Simulation summary

| Compound | Space group | Case | Theory | Remark | ⁸⁹Y isotropic hyperfine coupling constant [MHz] | Axial component b of the ⁸⁹Y hyperfine tensor (where A∥ = a + 2b) [MHz] |
|---|---|---|---|---|---|---|
| cubic Y2O3 | Ia-3 | vacancy-vacancy pair (V_O–V_Y), charge 0, spin 1/2, on the Y site with 6 O at a mean 2.28 Å, about C1 symmetry, nucleus: Y with 6 O at 2.19 to 2.32 Å, 2.28 Å from the atom with the most spin | DD-PBE0 on HSE06 geometries | this charge is never the stable one; the isotropic part lacks core polarization | 7.62 | 0.20 |
| baddeleyite-type HfO2 | - | In-Y pair (In_Hf–Y_Hf), charge -1, spin 1/2, about C1 symmetry, nucleus: Y with 7 O at 2.17 to 2.34 Å, part of the defect, 4.3 Å from the atom with the most spin | r2SCAN on HSE06 geometries | this charge is never the stable one; the isotropic part lacks core polarization | -1.97 | -0.71 |